Simulation summary

With PBEsol, we obtain for ZrMoCoSi₂ (I-4m2) (biaxially strained by +1% in the (001) plane) a magnetic moment per atom of 0.17 Bohr magnetons per atom.

With PBE+D3(BJ), we obtain for W₂Mo₂S₇Se (Cm) (biaxially strained by -1.2% in the (100) plane) an atomic volume of 17.3 Å³/atom.

With AM05, we obtain for HfZrTi₂O₈ (Cmm2) (uniaxial [100] strain of -0.5%) a computed E_gap of 2.26 eV.

With WC, we obtain for Mo₆AlPt (Pm-3) a DOS near EF (about ±0.2 eV) of 0.604 states/eV per atom.